Formula & Space group & Case & Theory & Remark & Result \\
\hline
CuFe2F8·2H2O & C2/c & - & r2SCAN+U & without LO-TO splitting & highest zone-center phonon 3571 cm-1 \\
Na2Mg2FeH8 & Pbam & electrons & r2SCAN with spin–orbit coupling & - & Seebeck coefficient at 600 K (doping 1e+18 per cm³) -674 μV/K; Seebeck coefficient at 600 K (doping 1e+19 per cm³) -476 μV/K; Seebeck coefficient at 600 K (doping 1e+20 per cm³) -280 μV/K; Seebeck coefficient at 600 K (doping 1e+21 per cm³) -105 μV/K \\
BaAg2IrF8 & P2/m & - & r2SCAN & has imaginary modes & most imaginary phonon frequency -728 cm-1 \\
HoPS & Pnma & - & r2SCAN & - & electronic permittivity 11.2; ionic permittivity 7.25; refractive index 3.35; birefringence 0.518; reflectance below the gap 0.291; electronic polarisability 10.8 Å³ per formula unit \\
Ba3Sc2O6 & I4/mmm & - & r2SCAN & - & isochoric specific heat at 298 K 0.389 J/(g K) \\
ordered Hf0.5Ti0.5O2 & Cmmm & holes & r2SCAN with spin–orbit coupling & - & Seebeck coefficient at 600 K (doping 1e+18 per cm³) 672 μV/K; Seebeck coefficient at 600 K (doping 1e+19 per cm³) 474 μV/K; Seebeck coefficient at 600 K (doping 1e+20 per cm³) 278 μV/K; Seebeck coefficient at 600 K (doping 1e+21 per cm³) 109 μV/K \\
LaSi3N5 & P212121 & - & r2SCAN & - & mean on site force constant (La) 153 N/m; mean on site force constant (Si) 578 N/m; mean on site force constant (N) 392 N/m \\
CaBiO3 & R3 & - & r2SCAN & - & hole Frohlich coupling 4.39; hole polaron binding 261 meV; mean longitudinal polar phonon 56 meV \\